Relaxed structures from a DFT study of P on Ge's site next to P on Ge's site in Ge (Fd-3m); at the measured lattice

They can include metastable forms, forms that only their symmetry keeps from distorting, and reference structures, such as a clean host or a free molecule. Many lattices were held, and may come from another functional. Learned potentials proposed many of the starting structures, and made any amorphous part.

A supercell with the defect (62 Ge and 2 P atoms), relaxed in r2SCAN:
64
Lattice="-11.3141 0.0001 0 -0.0001 11.3155 0 0 0 -11.3156" pbc="T T T"
Ge -2.157 3.54 -10.656
Ge -7.732 3.659 -10.655
Ge -10.584 0.748 -10.622
Ge -4.936 0.72 -10.638
Ge -10.63 6.382 -10.59
Ge -5.05 6.413 -10.567
Ge -7.8 9.234 -10.588
Ge -2.127 9.199 -10.616
Ge -0.721 2.137 -9.222
Ge -6.34 2.172 -9.246
Ge -3.583 4.947 -9.229
Ge -9.197 4.981 -9.19
Ge -6.406 7.831 -9.158
Ge -0.731 7.792 -9.181
Ge -9.205 10.649 -9.181
Ge -3.543 10.603 -9.2
Ge -7.765 0.748 -7.802
Ge -2.109 0.695 -7.804
Ge -10.607 3.531 -7.78
Ge -4.947 3.531 -7.774
Ge -2.149 6.349 -7.794
Ge -7.798 6.382 -7.757
Ge -10.608 9.198 -7.778
Ge -4.957 9.179 -7.752
Ge -9.165 2.138 -6.351
Ge -3.516 2.105 -6.388
Ge -6.367 4.956 -6.371
Ge -0.707 4.956 -6.365
Ge -6.357 10.623 -6.392
Ge -0.706 10.604 -6.367
Ge -3.549 7.739 -6.343
Ge -9.205 7.792 -6.34
Ge -10.583 0.695 -4.964
Ge -4.908 0.656 -4.987
Ge -2.118 3.506 -4.954
Ge -2.109 9.154 -4.964
Ge -7.732 3.54 -4.915
Ge -10.593 6.349 -4.923
Ge -4.974 6.315 -4.898
Ge -7.771 9.199 -4.944
Ge -6.264 2.074 -3.577
Ge -0.684 2.104 -3.555
Ge -3.515 10.568 -3.556
Ge -3.583 4.828 -3.49
Ge -9.157 4.947 -3.489
Ge -0.73 7.739 -3.523
Ge -6.378 7.767 -3.507
Ge -9.187 10.603 -3.529
Ge -2.085 0.655 -2.163
Ge -7.75 0.72 -2.136
P -4.939 3.362 -2.133
Ge -10.613 3.531 -2.125
Ge -2.174 6.315 -2.099
Ge -10.636 9.179 -2.115
Ge -4.951 9.19 -2.121
Ge -7.82 6.413 -2.022
Ge -3.494 2.073 -0.807
Ge -9.14 2.172 -0.73
Ge -0.701 4.955 -0.704
P -6.375 5.125 -0.696
Ge -9.229 7.831 -0.666
Ge -3.564 7.767 -0.693
Ge -6.363 10.612 -0.708
Ge -0.679 10.623 -0.714

A supercell with the defect (62 Ge and 2 P atoms), relaxed in PBEsol:
64
Lattice="-11.3141 0.0001 0 -0.0001 11.3155 0 0 0 -11.3156" pbc="T T T"
Ge -10.602 0.716 -10.609
Ge -4.959 0.715 -10.623
Ge -2.129 3.546 -10.623
Ge -7.764 3.569 -10.623
Ge -10.618 6.372 -10.601
Ge -4.983 6.35 -10.623
Ge -7.786 9.205 -10.601
Ge -2.131 9.189 -10.609
Ge -6.355 2.136 -9.202
Ge -0.712 2.122 -9.203
Ge -3.55 4.941 -9.202
Ge -9.193 4.974 -9.194
Ge -6.388 7.78 -9.194
Ge -0.717 7.784 -9.189
Ge -9.198 10.619 -9.189
Ge -3.536 10.614 -9.203
Ge -7.778 0.716 -7.785
Ge -2.116 0.702 -7.79
Ge -10.603 3.534 -7.783
Ge -4.948 3.534 -7.774
Ge -7.786 6.372 -7.769
Ge -2.13 6.365 -7.785
Ge -10.607 9.194 -7.779
Ge -4.948 9.19 -7.783
Ge -9.184 2.122 -6.36
Ge -3.529 2.115 -6.376
Ge -6.366 4.953 -6.371
Ge -0.711 4.953 -6.361
Ge -9.198 7.784 -6.355
Ge -3.536 7.77 -6.36
Ge -6.366 10.612 -6.361
Ge -0.707 10.608 -6.366
Ge -10.597 0.702 -4.956
Ge -4.926 0.707 -4.951
Ge -2.121 3.512 -4.951
Ge -2.116 9.184 -4.956
Ge -7.764 3.546 -4.943
Ge -10.602 6.365 -4.942
Ge -4.959 6.351 -4.943
Ge -7.778 9.189 -4.942
Ge -6.331 2.137 -3.521
Ge -0.696 2.115 -3.543
Ge -9.185 4.941 -3.522
Ge -3.551 4.918 -3.521
Ge -6.355 7.772 -3.522
Ge -0.712 7.77 -3.536
Ge -9.184 10.614 -3.536
Ge -3.529 10.598 -3.543
Ge -7.764 0.715 -2.112
Ge -2.121 0.707 -2.146
Ge -10.612 3.534 -2.124
P -4.962 3.548 -2.11
Ge -7.764 6.35 -2.089
Ge -2.129 6.351 -2.112
Ge -10.603 9.19 -2.124
Ge -4.948 9.199 -2.124
Ge -9.185 2.136 -0.717
Ge -3.551 2.137 -0.74
P -6.353 4.939 -0.719
Ge -0.702 4.953 -0.705
Ge -9.193 7.78 -0.683
Ge -3.55 7.772 -0.717
Ge -6.366 10.603 -0.705
Ge -0.711 10.612 -0.705

A supercell with the defect (62 Ge and 2 P atoms), relaxed in RPBE:
64
Lattice="-11.3141 0.0001 0 -0.0001 11.3155 0 0 0 -11.3156" pbc="T T T"
Ge -10.6 0.72 -10.612
Ge -4.957 0.722 -10.63
Ge -2.136 3.544 -10.63
Ge -7.767 3.588 -10.62
Ge -10.622 6.374 -10.599
Ge -5.002 6.354 -10.62
Ge -7.788 9.209 -10.599
Ge -2.134 9.187 -10.612
Ge -6.357 2.143 -9.208
Ge -0.714 2.126 -9.207
Ge -3.557 4.943 -9.208
Ge -9.2 4.978 -9.187
Ge -6.391 7.786 -9.187
Ge -0.722 7.786 -9.187
Ge -9.2 10.623 -9.187
Ge -3.54 10.616 -9.207
Ge -7.775 0.72 -7.787
Ge -2.114 0.7 -7.795
Ge -10.604 3.534 -7.782
Ge -4.948 3.534 -7.775
Ge -7.788 6.374 -7.765
Ge -2.134 6.361 -7.787
Ge -10.608 9.194 -7.779
Ge -4.947 9.191 -7.782
Ge -9.18 2.126 -6.358
Ge -3.527 2.113 -6.38
Ge -6.366 4.953 -6.37
Ge -0.71 4.953 -6.362
Ge -9.2 7.786 -6.35
Ge -3.54 7.767 -6.358
Ge -6.367 10.611 -6.362
Ge -0.707 10.608 -6.366
Ge -10.592 0.7 -4.958
Ge -4.923 0.7 -4.958
Ge -2.115 3.509 -4.957
Ge -2.115 9.179 -4.957
Ge -7.757 3.544 -4.936
Ge -4.957 6.344 -4.936
Ge -10.6 6.361 -4.938
Ge -7.775 9.187 -4.938
Ge -6.312 2.133 -3.525
Ge -0.692 2.113 -3.545
Ge -9.178 4.943 -3.515
Ge -3.547 4.899 -3.525
Ge -6.357 7.765 -3.515
Ge -0.714 7.767 -3.532
Ge -9.18 10.616 -3.532
Ge -3.527 10.593 -3.545
Ge -7.757 0.722 -2.114
Ge -2.114 0.7 -2.149
Ge -10.611 3.534 -2.124
P -4.947 3.533 -2.125
Ge -2.136 6.344 -2.114
Ge -7.767 6.354 -2.07
Ge -10.604 9.191 -2.124
Ge -4.948 9.198 -2.124
Ge -3.547 2.133 -0.759
Ge -9.178 2.143 -0.715
P -6.367 4.954 -0.704
Ge -0.703 4.953 -0.705
Ge -9.2 7.786 -0.68
Ge -3.557 7.765 -0.715
Ge -6.366 10.604 -0.705
Ge -0.71 10.611 -0.705
